Simulation summary

CmHI2 in R3m was studied in r²SCAN+rVV10, where its E_hull equals 0.0 meV/atom, its atomization energy per atom equals 3.67 eV atom⁻¹, its density ρ equals 7.57 g/cm^3, its net magnetic moment equals 0.00 μB per formula unit and its DFT+SOC formation energy equals -1.301 eV atom⁻¹.
Within r²SCAN, NpFeRh2 in P4/mmm is found to have a Drude plasma energy ħΩ_p of 4.54 eV, a root-mean-square Fermi velocity of 3.41 ×10⁵ m/s, an electrical resistivity times electron MFP of 9.95 ×10⁻¹⁶ Ω m², a lowest Drude plasma frequency of 4.34 eV, a maximum plasma frequency of 4.65 eV and a best-axis ρλ of 9.52 ×10⁻¹⁶ Ω m².
Within r²SCAN, Bi4FePd15 in P4/mmm, no. 123 is found to have a magnitude of the Fe spin magnetic moment with spin-orbit coupling of 3.60 μ_B and a total spin moment M_spin with spin–orbit coupling (SOC) of 4.26 μB per formula unit.
Within r²SCAN, NpO12Pt3Rb2 in R-3m, no. 166 is found to have a formation energy of -1.3 eV atom⁻¹.